formula & space group & system & method & formation energy [eV atom⁻¹] \\
\hline
URhSn & P$\bar{6}$2m & - & PET-OMat-S (machine-learned potential) & -0.5 \\
TiAu$_8$ & I4/mmm & - & r²SCAN & -0.1 \\
BaPtIrGa$_2$ & I$\bar{4}$m2 & - & optB88-vdW & -0.7 \\
ZrPt$_2$Si$_3$ & I4/mmm & - & optPBE-vdW & -0.7 \\
Cr$_2$O & Pbcn & - & OFR2 & -0.6 \\
Cd2Zr3O8 & C2/m & - & r²SCAN & -2.9 \\
Rb$_2$CaF$_2$I$_2$ & I4/mmm & - & PBEsol & -2.5 \\
IrTi$_4$Al$_5$ & P4/mmm & - & r²SCAN & -0.6 \\
Cd$_3$Al$_2$P$_4$ & C2/c & - & rMS-RPBEl & -0.2 \\
Sc$_3$PtCu$_2$Al$_3$ & P$\bar{6}$2m & - & r²SCAN & -0.7 \\
MoWCoNi$_2$Si$_4$ & C2 & ordered C2 structure with 100% unlike-atom pairs & r2SCAN+rVV10 & -0.1 \\
VPt$_4$Se$_{10}$ & C2/m & - & r2SCAN+rVV10 & -0.5 \\